Compound; Case; Functional; Remark; Result
2H-MoTe2 (P63/mmc) with a substitutional Ru_Mo density of 5.4×10²⁰ cm⁻³ (4.17% of the Mo sublattice); bulk layered crystal, periodic neutral dopants, undoped r2SCAN+rVV10 lattice, site symmetry mm2, no SOC; LAK on r2SCAN+rVV10 geometries; "not checked against measurements; another form is close in energy, and other methods may prefer it"; "theoretical mean energy of the second-lowest impurity band in the gap above the valence band edge 0.96 eV; theoretical bottom of the second-lowest impurity band in the gap above the valence band edge 0.87 eV; theoretical upper edge of the second-lowest in-gap impurity band relative to the VBM 1.01 eV; fraction of states filled in the second-lowest impurity band in the band gap 0.0 %; on-site Ru contribution to the second-lowest impurity band in the forbidden gap 21 %; share on Ru's neighbours of the second-lowest impurity band in the gap 12 %"
3C-SiC (F-43m) with Ti on 6.25% of the C sites (3.0×10²¹ cm⁻³); periodic array of neutral dopants, at the undoped r2SCAN lattice, site symmetry 3m, no spin-orbit coupling; r²SCAN; "not checked against measurements; the valence band edge is ill-defined"; "theoretical mean energy of the second-lowest impurity band in the gap above the valence band edge 1.69 eV; theoretical bottom of the second-lowest impurity band in the gap above the valence band edge 1.09 eV; theoretical upper edge of the second-lowest in-gap impurity band relative to the VBM 1.95 eV; fraction of states filled in the second-lowest impurity band in the band gap 100 %; on-site Ti contribution to the second-lowest impurity band in the forbidden gap 46 %; share on Ti's neighbours of the second-lowest impurity band in the gap 23 %"
Te-substituted 4H-SiC (P63mc, dopant concentration 7.6×10²⁰ cm⁻³, 1.56% of C positions); dopants neutral and periodically repeated, site with 4 Si nearest neighbours (hexagonal), cell held at the undoped r2SCAN lattice, Wyckoff site symmetry m, SOC off; HSE06 on r2SCAN geometries; "not checked against measurements; another form is close in energy, and other methods may prefer it; the valence band edge is ill-defined"; "theoretical mean energy of the second-lowest impurity band in the gap above the valence band edge 2.30 eV; theoretical bottom of the second-lowest impurity band in the gap above the valence band edge 1.96 eV; theoretical upper edge of the second-lowest in-gap impurity band relative to the VBM 2.42 eV; fraction of states filled in the second-lowest impurity band in the band gap 100 %; on-site Te contribution to the second-lowest impurity band in the forbidden gap 6 %; share on Te's neighbours of the second-lowest impurity band in the gap 25 %"